wurtzite ZnO(101̄0) fluorinated to 11.9 F/nm², surface O atom (bonded to 2 Zn, and to Cl of the adsorbate; 1.6 Å below the adsorbate-free surface's top heavy atom) beside reacted ClF3 (split into ClF2 (on O and Zn) and F (on Zn)), surface concentration Γ = 0.75 nm⁻²; r2SCAN+rVV10 (remark: the surface is metastable, as it has a lower form; other products may be lower); shortest O–Zn bond length 2.06 Å; longest O–Zn bond 2.07 Å; d(O–Cl_ads) 1.65 Å